{"compound": "CsSc3S4", "space_group": "R-3m", "system": "(01-18) surface", "method": "r2SCAN+rVV10", "E_surf [J/m^2]": 0.6}
{"compound": "MgHg₁₀TcSe₄S₈(010) surface", "space_group": "P1", "method": "r2SCAN+rVV10", "E_surf [J/m^2]": 0.3}